indium phosphide InP, Ru incorporated on the In sublattice (RuIn), under the most favorable growth conditions for the defect | r²SCAN+rVV10 with HSE06 band edges | E<sub>form</sub> at the VBM (q = +1): 1.76 eV | E<sub>form</sub> at the VBM (q = 0): 2.54 eV | E<sub>form</sub> at the VBM (q = -1): 3.82 eV | E<sub>form</sub> at the VBM (q = -2): 5.66 eV
LiInSe2 in Pna21, N on Se's site, site 4a at 0.08 0.63 0.38, in the growth that favours it most | r²SCAN+rVV10 with HSE06 band edges | E<sub>form</sub> at the VBM (q = +2): 2.82 eV | E<sub>form</sub> at the VBM (q = +1): 3.21 eV | E<sub>form</sub> at the VBM (q = 0): 2.86 eV | E<sub>form</sub> at the VBM (q = -1): 3.86 eV